Calculated properties

Formula	System	Functional	Remark	Result
adsorbed HCO on Ir(111) with preadsorbed Cl at 7.8 atoms/nm²	1.03 nm² cell	r2SCAN+rVV10//rev-vdW-DF2	the same calculation in rev-vdW-DF2 missed its lab check on clean surfaces; the layer rearranges into a higher form than its reference, and a lower one may exist; the search may have missed a lower arrangement of the layer	formation energy relative to CH$_{4}$(g), H$_{2}$O(g) and H$_{2}$(g) 2.06 eV; change in adsorption energy relative to the clean surface (positive = weaker binding) 0.88 eV
NH$_{2}$ on the (10$\bar{1}$5) face of ruthenium precovered by N,N′-dimethylacetamidinate at 2.4 per nm²	1.69 nm² cell, Me-amd: N,N'-dimethylacetamidinate	r2SCAN+rVV10//rev-vdW-DF2	the same calculation in rev-vdW-DF2 missed its lab check on clean surfaces	E$_{f}$ (vs. NH$_{3}$(g), H$_{2}$(g)) -0.89 eV
H interstitial near the nitrided SiO$_{2}$–4H-SiC(11$\bar{2}$0) interface	1.4 Å into the amorphous SiO2 from interface 1, bonded to 1 N at charge +1, bonded to 1 Si at charge -1, Fermi level at the VBM of 4H-SiC, against H2 molecules	r2SCAN	one site in one model; not checked against measurements	ΔH$_{f}$ (q = -1) 3.32 eV
Al(dmap)(CH3) adsorbed on Al/Cu-terminated η2-CuAl(001) (axes b < c < a)	dmap: 1-dimethylamino-2-propoxide	optB88-vdW//rev-vdW-DF2	the same calculation in rev-vdW-DF2 missed its lab check	formation energy relative to Al(s), CH$_{4}$(g), H$_{2}$O(g), NH$_{3}$(g) and H$_{2}$(g) 1.67 eV
CH$_{3}$N(CH$_{3}$)CH$_{2}$CH$_{2}$NCH adsorbed on the Al-terminated Ni$_{2}$Al$_{3}$(10$\bar{1}$1) surface	-	r2SCAN+rVV10//rev-vdW-DF2	the same calculation in rev-vdW-DF2 missed its lab check	formation energy relative to CH$_{4}$(g), NH$_{3}$(g) and H$_{2}$(g) 3.79 eV
atomic H adsorbed on Al-terminated θ-CuAl2(001) precovered with 13.7 H per nm²	1.83 nm² cell	rev-vdW-DF2	this method missed its lab check on clean surfaces; the surface itself rearranges; may include a further rebuilding of the surface	formation energy with H$_{2}$(g) as the reference state -0.07 eV
H_i near the a-La$_{2}$O$_{3}$/a-SiO$_{2}$ interface	2.8 Å into the amorphous La2O3 from interface 1, bonded to 1 La + 1 O at charge +1, bonded to 4 La at charge -1, Fermi level at the VBM of amorphous La2O3, against H2 molecules	HISS	one site in one model; not converged with the cell's size; its depth differs with its charge; not checked against measurements	ΔH$_{f}$ (q = -1) 3.78 eV
near-interface O vacancy in interface model 3 of SiO$_{2}$ on Si(001)	4.2 Å into the amorphous SiO2 from interface 1, at a site bonded to 2 Si, Fermi level at the VBM of Si, against O2 molecules	HSE06	one site in one model; not checked against measurements	ΔH$_{f}$ (q = +2) 8.76 eV; ΔH$_{f}$ (q = +1) 8.13 eV; ΔH$_{f}$ (q = 0) 5.37 eV
SiH2CH3 adsorbed on Si-terminated PtSi(011) (axes b < a < c) precovered with 3.8 CH2CHCH2 per nm²	1.58 nm² cell	rev-vdW-DF2	this method missed its lab check on clean surfaces	formation energy relative to CH$_{4}$(g), SiH$_{4}$(g) and H$_{2}$(g) -0.27 eV; change in adsorption energy relative to the clean surface (positive = weaker binding) 0.50 eV
interstitial H near the interface of SiO2 on the polar faces of GaN	1.2 Å into the GaN from interface 1, the Ga face, (0001), of GaN against SiO2, bonded to 1 N at charge +1, bonded to 1 Ga at charge -1, Fermi level at the VBM of GaN, against H2 molecules	r2SCAN	one site in one model; its depth differs with its charge; not checked against measurements	ΔH$_{f}$ (q = -1) 1.82 eV
N on O's site in amorphous Ga-Zn oxide (Ga:Zn = 1:1)	at an O site originally bonded to Ga at 1.86 Å, Ga at 1.87 Å, Zn at 1.93 Å, Fermi level at the conduction band minimum, against ½N2 and ½O2	DD-PBE0	a learned potential made the glass; not checked against measurements, and a related check on crystals missed; a single hole may be bound too weakly; one site in one model	charged-state formation energy (q = 0) 4.60 eV
interstitial O near the interface of orthorhombic Hf0.5Zr0.5O2(100) on amorphous SiO2	1.0 Å into the amorphous SiO2 from interface 2, bonded to 1 O at charge +2, bonded to 1 Hf + 1 Si at charge -2, Fermi level at the VBM of orthorhombic Hf0.5Zr0.5O2, against O2 molecules	HISS	one site in one model; not checked against measurements	ΔH$_{f}$ (q = 0) 1.00 eV